Compound & Symmetry & System & Theory & Remark & Result \\
\hline
GeSi2 & P3m1 & As substituting for Si (next to 4 Si), 1 in 16 & DFT (PBEsol) & doubtful: the moment doesn't fit the electron count, so bands are partly filled on this k-mesh & calculated energy gap between occupied and unoccupied states 0.000 eV \\
Ga3Al2P4As & Cm & - & MACE-MPA-0 (machine-learned potential) & - & arithmetic mean of the Voigt and Reuss shear moduli 42.58 GPa; E_VRH 109.5 GPa; Poisson's ratio (Voigt–Reuss–Hill average) 0.286; Vickers hardness (empirical model) 6.429 GPa; speed of sound (longitudinal, polycrystalline) 6.289 km s⁻¹; shear sound speed (polycrystalline) 3.442 km s⁻¹ \\